First-principles data

orthorhombic LiNbSO (space group Pmm2) by r2SCAN (remark: doubtful: it includes the strain energy of another functional's geometry) => enthalpy of formation -1.63 eV per atom
orthorhombic Hg3Ag3P2 (space group Pmmm) by SevenNet-0 (machine-learned potential) => enthalpy of formation 0.24 eV per atom
rhombohedral RuCo3Si8 (space group R-3m) by r2SCAN (remark: doubtful: it includes the strain energy of another functional's geometry) => enthalpy of formation -0.37 eV per atom
monoclinic Pd4GeSi3 (space group Pm) by PET-OMat-S (machine-learned potential) => enthalpy of formation -0.50 eV per atom
wurtzite ZnSe by SCAN (remark: doubtful: it includes the strain energy of another functional's geometry) => enthalpy of formation -0.78 eV per atom [measured: ZnSe (F-43m): formation enthalpy = -163 kJ/mol, or -0.8447 eV/atom (298 K)]
trigonal In2GaAs2Sb (space group P3m1) by PBEsol => enthalpy of formation -0.13 eV per atom
tetragonal ZrSiO4 (space group P-421m) by PBEsol => enthalpy of formation -3.00 eV per atom [measured: ZrSiO4 (α, I41/amd): formation enthalpy = -3.5087 eV/atom (298 K)]
monoclinic HfMoV2O8 (space group P2) by r2SCAN (remark: doubtful: it includes the strain energy of another functional's geometry) => enthalpy of formation -2.68 eV per atom
trigonal MgMnTe2 (space group P-3m1) by LDA (remark: not the ground state) => enthalpy of formation -0.35 eV per atom
NiCo2Ge2 (space group P3m1) by PBEsol (remark: doubtful: it includes the strain energy of another functional's geometry) => enthalpy of formation -0.21 eV per atom
trigonal Pb2Si3C5 (space group P3m1) by PBE => enthalpy of formation 0.68 eV per atom
zinc-blende TiC (space group F-43m) by revPBE (remark: doubtful: it includes the strain energy of another functional's geometry) => enthalpy of formation -0.23 eV per atom [measured: TiC (Fm-3m): formation enthalpy = -183.7 kJ/mol (298 K, composition close to stoichiometric)]
hexagonal Ru2Ni2GeSi (space group P-6m2) by PBEsol (remark: doubtful: it includes the strain energy of another functional's geometry) => enthalpy of formation -0.31 eV per atom
orthorhombic Nb4CAs3 (space group Pmmm) by PBEsol => enthalpy of formation -0.27 eV per atom
ZnBC (space group P-6m2) by PBE => enthalpy of formation 0.28 eV per atom
orthorhombic CrTaO4 (space group Cmcm) by PBEsol (remark: doubtful: it includes the strain energy of another functional's geometry) => enthalpy of formation -2.49 eV per atom